Relaxed structures from a DFT study of the gas-phase silylation MoH2Cp2 + Si2Cl6 → MoH(SiCl3)Cp2 + SiHCl3

They can include metastable forms and fragments. Learned potentials proposed many of the starting structures.

A free molecule (10 C, 3 Cl, 11 H, 1 Mo and 1 Si atoms, singlet), relaxed in ωB97X-D3(BJ):
26
pbc="F F F"
Mo 0.009 -0.214 0.021
C 1.273 0.898 1.577
H 0.953 1.827 2.048
C 2.064 0.796 0.408
H 2.481 1.632 -0.148
C 2.26 -0.59 0.121
H 2.821 -0.979 -0.725
C 1.609 -1.363 1.127
H 1.626 -2.447 1.218
C 1.002 -0.432 2.029
H 0.449 -0.692 2.929
C -1.835 -0.601 1.252
H -1.792 -0.815 2.318
C -1.991 0.698 0.673
H -2.066 1.646 1.203
C -2.059 0.53 -0.731
H -2.232 1.323 -1.455
C -1.919 -0.862 -1.022
H -1.922 -1.295 -2.02
C -1.785 -1.576 0.204
H -1.72 -2.656 0.317
Cl -0.705 0.842 -3.646
Si 0.458 1.174 -1.948
Cl 2.357 1.052 -2.8
Cl 0.228 3.222 -1.62
H 0.435 -1.117 -1.328

The products' complex (10 C, 6 Cl, 12 H, 1 Mo and 2 Si atoms, singlet), relaxed in ωB97X-D3(BJ):
31
pbc="F F F"
Mo -0.21 0.339 0.515
C 2.033 0.027 0.793
H 2.663 -0.373 0.004
C 1.786 1.416 1.024
H 2.223 2.247 0.475
C 0.909 1.528 2.129
H 0.531 2.459 2.548
C 0.637 0.204 2.598
H 0.024 -0.045 3.462
C 1.328 -0.736 1.769
H 1.362 -1.817 1.886
C -2.232 1.049 -0.386
H -2.361 1.833 -1.129
C -2.268 1.228 1.017
H -2.391 2.18 1.532
C -2.133 -0.062 1.62
H -2.16 -0.264 2.689
C -1.991 -1.046 0.591
H -1.913 -2.123 0.716
C -2.049 -0.344 -0.649
H -1.974 -0.789 -1.638
H 0.325 -0.628 -0.742
H 1.126 -1.312 -2.901
Cl -0.723 -3.386 -2.074
Si 1.14 -2.733 -2.56
Cl 1.793 -3.813 -4.15
Cl 2.386 -3.097 -0.993
Si 0.369 1.647 -1.469
Cl -0.672 1.222 -3.228
Cl 2.324 1.483 -2.18
Cl 0.119 3.707 -1.271

The reactants' complex (10 C, 6 Cl, 12 H, 1 Mo and 2 Si atoms, singlet), relaxed in ωB97X-D3(BJ):
31
pbc="F F F"
Mo 0.839 -0.179 0.436
C 0.087 -2.03 1.616
H -0.556 -1.964 2.492
C 1.508 -1.993 1.619
H 2.145 -1.936 2.5
C 1.936 -2.106 0.254
H 2.97 -2.158 -0.082
C 0.778 -2.193 -0.588
H 0.757 -2.332 -1.666
C -0.357 -2.147 0.274
H -1.394 -2.188 -0.042
C 1.772 1.176 -1.114
H 1.741 0.993 -2.185
C 2.771 0.732 -0.186
H 3.644 0.131 -0.433
C 2.459 1.252 1.115
H 3.037 1.119 2.027
C 1.278 2.034 0.98
H 0.771 2.568 1.781
C 0.858 1.983 -0.374
H -0.021 2.476 -0.776
H -0.67 0.159 -0.242
H -0.095 0.299 1.736
Cl -4.596 0.828 -3.365
Si -2.939 0.517 -2.224
Cl -1.481 1.721 -2.96
Cl -2.415 -1.428 -2.462
Si -3.514 1.034 -0.016
Cl -2.454 2.599 0.715
Cl -5.468 1.609 -0.044
Cl -3.392 -0.573 1.212
